Calculated properties

| Crystal | Space group | Theory | Remark | Result |
|---|---|---|---|---|
| MnP-type PtGe | #62 | DFT-r2SCAN | without LO-TO splitting | maximum zone-center phonon frequency (no LO-TO splitting) 252 cm^-1 |
| SrSbO2F | P21/m | DFT-r2SCAN | - | phonon free energy at 50 K 49 meV atom⁻¹; phonon free energy at 100 K 46 meV atom⁻¹; phonon free energy at 200 K 31 meV atom⁻¹; phonon free energy at 298 K 8 meV atom⁻¹; phonon free energy at 600 K -104 meV atom⁻¹; phonon free energy at 1000 K -310 meV atom⁻¹ |